DFT results

Task: estimate the r2SCAN meta-GGA result for Mg2GeSe4 (space group Pnma).
Answer: ρ 4.33 g/cm^3, formation energy ΔE_cp relative to the most competing phases -14 meV/atom and cohesive energy per atom 3.48 eV per atom

Q: What does r2SCAN meta-GGA give for tetragonal LaAuTl₂ (space group I4/mmm, tetragonal)?
A: The ρ is 11.58 g/cm^3, the formation energy ΔE_cp relative to the most competing phases is 1 meV/atom, the cohesive energy per atom is 3.42 eV per atom and the D(E_F) is 0.52 per eV per atom.

Task: estimate the r2SCAN meta-GGA result for a monoclinic CaMg₂NiGe₃(20-1) slab (space group C2/m, monoclinic) (non-spin-polarized).
Answer: surface formation energy 0.59 J/m2

Q: What does HSE06 hybrid DFT give for SrPrCoO4 (space group I4mm) (remark: 4f levels left out)?
A: The computed band gap E_g is 2.88 eV.

Q: What does r2SCAN meta-GGA give for a monoclinic Li₄Ca₃Si₂N₆(111) slab (space group C2/m, monoclinic)?
A: The surface formation energy is 1.16 J/m2.

Task: estimate the r²SCAN, for the best-conducting or the mean polarisation result for 3R-niobium disulfide (wavelength: 633, thickness: 10).
Answer: lowest plasmon energy for the electric field along the most conductive direction or averaged over directions 1.04 eV and photon energy at which the imaginary part of the interband dielectric function reaches 1 (highest-conductivity polarization or polarization average) 0.74 eV

Q: What does r2SCAN meta-GGA give for chalcopyrite magnesium silicon arsenide?
A: The largest principal value of the r2SCAN BTE lattice thermal conductivity tensor at room temperature is 21.35 W/mK, the average LTC at room temperature excluding isotope scattering, from r2SCAN Boltzmann transport calculations is 21.30 W/mK, the four-phonon contribution to the total scattering rate of heat-carrying phonons at room temperature (BTE, r2SCAN) is 10.8 %, the phonon mean free path at which the normalized cumulative κ_L reaches 0.5 (BTE with r2SCAN, T = 300 K) is 232.0 nm, the a-axis lattice thermal conductivity at room temperature (r2SCAN, phonon BTE) is 20.92 W/mK and the b-axis κ_l at room temperature obtained by solving the BTE with the r²SCAN functional is 20.92 W/mK.

Task: estimate the r²SCAN+rVV10 result for tetragonal In₄SnSb₂Se (space group I-42m, tetragonal).
Answer: phonon mean free path at which the normalized cumulative κ_L reaches 0.5 (BTE with r2SCAN, T = 300 K) 151.9 nm and four-phonon contribution to the total scattering rate of heat-carrying phonons at room temperature (BTE, r2SCAN) 21.4 %

Task: estimate the r²SCAN+rVV10 result for tetragonal MgHg₂CdS₄ (space group I-42m, tetragonal).
Answer: largest principal value of the r2SCAN BTE lattice thermal conductivity tensor at room temperature 1.10 W/mK

Task: estimate the evGW0 result for MgGa2GeN4 (space group Pmn21).
Answer: computed band gap E_g 4.16 eV

Q: What does r²SCAN, from the Fermi surface give for ε-NiIn (space group P6/mmm, hexagonal)?
A: The mean plasma frequency is 5.15 eV.

Task: estimate the r2SCAN meta-GGA result for a monoclinic Ag₂ZnIn₂S₅(010) slab (space group Cm, monoclinic).
Answer: surface formation energy 0.46 J/m2

Task: estimate the r2SCAN meta-GGA result for V2IrC (space group P63/mmc).
Answer: cell volume per atom 11.4 A^3/atom

Q: What does r2SCAN meta-GGA give for an orthorhombic CdZn₂O₃(010) slab (space group Cmc2₁, orthorhombic)?
A: The ionization energy is 5.77 eV.

As measured, ZnSe (P63mc) has a band gap of 2.83 eV (wurtzite, 300 K).
Task: estimate the HSE06 hybrid DFT result for wurtzite ZnSe (space group P63mc).
Answer: computed band gap E_g 2.46 eV

Task: estimate the AMSET without the carriers' screening of phonons (r²SCAN's bands fitted to HSE06's, with spin-orbit coupling) result for monoclinic NaTl₃Te₂ (space group C2/m, monoclinic).
Answer: μ_p at 600 K from AMSET 18 cm²/(V s), p-type PF_max (AMSET, 600 K) 5.1 μW/(cm K²), AMSET-predicted Seebeck coefficient α at n_h = 10¹⁹ cm⁻³ and T = 600 K 334 uV/K, maximum p-type thermoelectric figure of merit at 600 K (assumed κ_L) 0.27, second-best-axis μ_p at 600 K computed with AMSET 13 cm²/(V s) and intrinsic hole–polar-phonon scattering rate at 600 K 198.2 per ps

Task: estimate the r²SCAN's bands fitted to HSE06's (with spin-orbit coupling) result for Na2ZnSiO4 (space group Pc).
Answer: band gap used in the calculation (HSE06 with spin-orbit coupling) 5.11 eV

Q: What does HSEsol give for M'-LuTaO4 (space group P2/c)?
A: The formation energy per atom is -3.44 eV per atom.

Q: What does HSE06 hybrid DFT give for In2GeTe (space group I-42d)?
A: The computed band gap E_g is 0.40 eV.

Task: estimate the optB86b-vdW result for trigonal PbPt₂Te₃ (space group P-3m1, trigonal).
Answer: formation energy per atom -0.36 eV per atom

Q: What does Boltzmann equation in the hybrid HSE06 give for tetragonal Zn₂GeSiP₄ (space group I-4, tetragonal) (temperature: 300)?
A: The orientationally averaged κ_ph at room temperature from the BTE with HSE06 force constants is 30.19 W/mK, the smallest principal value of the HSE06 BTE lattice thermal conductivity tensor at room temperature is 29.63 W/mK, the lattice thermal conductivity anisotropy ratio κ_max/κ_min at room temperature (BTE, HSE06) is 1.03, the HSE06 mean relative line width of the phonon modes at room temperature from the Peierls-Boltzmann equation is 0.70 % and the wave-like tunneling fraction of κ_L at room temperature from the Boltzmann transport equation with HSE06 is 0.00 %.

Task: estimate the r2SCAN meta-GGA result for an orthorhombic VNi₂P₃(102) slab (space group Pmc2₁, orthorhombic) (non-spin-polarized).
Answer: surface formation energy 1.11 J/m2

Task: estimate the r2SCAN meta-GGA result for tetragonal NiRhSn₄ (space group I422, tetragonal).
Answer: B_0 111 GPa

Task: estimate the full matrix elements in PBEsol, on HSE06's bands result for hexagonal BaSn₃O₄ (space group P-62c, hexagonal) (carriers: holes).
Answer: hole mobility μ_h (full matrix elements) 21 cm²/(V s)